DFT results

1. non-crystalline Ga-Zn oxide of metal composition Ga:Zn = 2:1, O atom (bonded to 2 Ga and 1 Zn; 3.42 Å from the defect) at an O vacancy (charge 0; the missing O was bonded to 2 Ga and 1 Zn; nearest metals Ga at 1.5 Å, Ga at 1.7 Å, Zn at 2.6 Å, Zn at 3.2 Å and Ga at 3.6 Å): r²SCAN (remark: such values missed their lab check; a learned potential made the glass) quadrupole coupling C_Q of ¹⁷O 5.30 MHz, field-gradient asymmetry η 0.58
2. Ni(CH2CHCH2)Cp adsorbed on Ni-terminated δ-Ni2Si(100) (axes b < a < c) precovered with 13.4 Si per nm², periodic surface cell of 1.05 square nanometres: optB88-vdW//rev-vdW-DF2 (remark: the same calculation in rev-vdW-DF2 missed its lab check on clean surfaces) formation energy (against Ni(CH2CHCH2)Cp(g)) -2.33 eV
3. SiO2(101) (α-cristobalite) with a surface hydroxyl density of 4.9 nm⁻² in the form of single silanols, etch step (*NH)(*O)2SiF + HF(g) + NH3(g) → (*O)2SiF2···*NH2 + NH3(g) (HF adding across the Si-N back bond, with NH3 as the proton's relay; NH in place of one of the site's O neighbours), in-plane supercell area: 1.63 nm2: RPBE//r2SCAN+rVV10 (remark: not checked against measurements; a proton is already shared or passed in the adsorbed state) co-adsorption energy of both molecules before reaction (negative if bound) -0.81 eV
4. O-covered Ir(111) (0.25 ML, fcc sites, 2×2), F atom (in C4F5; bonded to C; F-C 1.37 Å; one of 4 alike) of reacted hexafluorobutadiene (split into F (on Ir) and C4F5 (on Ir and O)), coverage = 0.98/nm2: PBEsol ΔSCF on r2SCAN+rVV10 geometries (remark: not checked against measurements; other products may be lower) core-level F 1s binding-energy shift (relative to F bonded to C in gaseous C4F6, a weighted mean over 6 such atoms, after adding the adsorbate-free surface's work function) -3.25 eV
5. otherwise H-covered Si(001)-2×1, band of the scissor of SiH2 bonded to two Si (one mode per cell) at the reacting site after the step Si2H6(g) → Si2H5* + H* (at the two atoms of one dimer (bare Si and bare Si)), 2.4 nm² cell: r2SCAN+rVV10 (remark: not checked against measurements; the product may have lower forms) infrared intensity (per cell, field normal to the surface) 11 km/mol
6. fourth transition state in the aqueous cleavage of the Si-N bond of Si(NH2)2(OH)-N(SiH3)2 (a cluster model of silicon nitride) by HF2⁻ with NH4⁺, 3 further explicit waters, etchant at 1 mol/L, its parts already together, associative path; at this point: H transfer: ωB97M-V/SMD//B3LYP-D4 Si-N Wiberg bond order (bond to the leaving group) 0.59, intrinsic atomic orbital charge on the central Si 1.81 e, intrinsic atomic orbital charge on the leaving N -1.31 e
7. a 6-atom Co cluster on bare monoclinic ZrO2(-111), unreacted with the surface: HSE06+D3(BJ)//r2SCAN+rVV10 (remark: the same calculation in r2SCAN+rVV10 missed its lab check; the flat form isn't level) energy of the heaped or upright form less the flat-lying form -0.38 eV
8. aqueous-phase F⁻ attack that cleaves the Si–N bond of the SiN_x model cluster SiF3-NHSi(OH)3, plus 3 explicit H2O, etchant conc. 1 M, proceeding associatively: ωB97M-V/SMD//B3LYP-D4 (remark: this method missed its lab check; ωB97M-V's Si-N barriers are far below those from measured etch rates) Gibbs energy barrier at 25 °C (largest rise from the reactants or any minimum reached first) 51.5 kJ/mol, log10 of the Eyring rate per bond in s⁻¹ (25 °C, 1 mol/L of etchant) 3.8